Computed values

formula, symmetry, system, theory, remark, result
Cu2AgAsS4, "I-42m, no. 121", -, r²SCAN, -, elastic constant (C11) 98.0 GPa; elastic constant (C12) 66.7 GPa; elastic constant (C13) 63.4 GPa; elastic constant (C33) 89.2 GPa; elastic constant (C44) 31.1 GPa; elastic constant (C66) 41.1 GPa
CrAl3O6, "Pc, no. 7", -, r²SCAN+U and HSE06, -, elastic constant (C44) 162 GPa; elastic constant (C55) 164 GPa; elastic constant (C66) 138 GPa; elastic constant (C15) 5.9 GPa; elastic constant (C25) 6.4 GPa; elastic constant (C35) 8.7 GPa
PdK2As2, "Cmcm, no. 63", -, r²SCAN+rVV10, -, rms displacement along one axis at 298 K (K) 0.161 Å; rms displacement along one axis at 298 K (Pd) 0.129 Å; rms displacement along one axis at 298 K (As) 0.134 Å
CuAg2F6, "P21/c, no. 14", at 300 kelvin, r²SCAN, -, median speed (heat carriers along the worst direction) 0.93 km/s; median lifetime (heat carriers along the worst direction) 2.3 ps
CsY(SeO3)2, Pa-3, at 300 K, r²SCAN, -, frequency below which heat is carried (50%) 30 cm-1; frequency below which heat is carried (90%) 139 cm-1
ZrSrGeO5, "C2/c, no. 15", holes, HSE06 + SOC, -, Seebeck coefficient at 900 K (doping 1e+18 per cm³) 788 μV/K; Seebeck coefficient at 900 K (doping 1e+19 per cm³) 590 μV/K; Seebeck coefficient at 900 K (doping 1e+20 per cm³) 391 μV/K; Seebeck coefficient at 900 K (doping 1e+21 per cm³) 194 μV/K
WO2Cl2, "Pmc21, no. 26", -, r²SCAN, signs depend on the cell's orientation, second-harmonic coefficient (d33) -13.8 pm/V; second-harmonic coefficient (d31) -1.42 pm/V; second-harmonic coefficient (d32) -0.73 pm/V
VAlInF6, "P312, no. 149", at 300 kelvin, r²SCAN+U, -, median free path (heat carriers) 2.6 nm; median speed (heat carriers) 1.8 km/s; median lifetime (heat carriers) 1.4 ps